DFT results

Q: What does PET-OMat-S (machine-learned potential) give for monoclinic WO3 in P21/c (-1% uniaxial strain along [100]) (remark: without LO-TO splitting)?
A: The ω_max(Γ) is 1012 cm⁻¹.

Q: What does PBEsol give for W4AuSnC2 in P-6m2 (remark: doubtful: the cell is unstable against strain in DFT)?
A: The C11 is 325.1 GPa, the C12 is 170.2 GPa, the C13 is 190.8 GPa, the C33 is 341.0 GPa and the C44 is -200.1 GPa.